Computed values

formula, space group, system, functional, Au quadrupole splitting [mm/s]
cubic intermetallic MgPd2Au, Fm-3m, 197Au Mössbauer effect, r²SCAN, 0.00
cubic intermetallic NiPdAuSn, F-43m, 197Au Mössbauer effect, r²SCAN, 0.00